Computed values

Task: estimate the LDA on r²SCAN+rVV10 geometries result for a free-standing (111) film of 6 cation layers cut from monoclinic (P21/c) Hf0.5Zr0.5O2 (Hf and Zr in alternate planes, bare, doped with 2 Y for Hf and 1 O vacancy per 49 Å² cell, dopants in the outermost cation layer) (remark: the same calculation in r2SCAN+rVV10 missed its lab check).
Answer: segregation energy from the film's middle (negative if favorable) -0.924 eV per Y